## monoclinic hafnium oxide, strontium–fluorine complex (Sr_Hf–F_O), charge 0, spin 1/2, on the O site with 3 Hf at a mean 2.08 Å, about C1 symmetry, nucleus: O with 1 O at 2.09 Å and 4 Hf at 2.19 to 2.43 Å, 2.09 Å from the atom with the most spin
DD-PBE0 on HSE06 geometries results
remark: this charge is never the stable one
a_iso(¹⁷O): -77.5 MHz
anisotropic part b of the ¹⁷O hyperfine interaction (A∥ = a_iso + 2b): -66.4 MHz
oxygen-17 quadrupole coupling constant (QCC): -6.24 MHz
spin density integrated over the atom's Voronoi cell: 0.406 electrons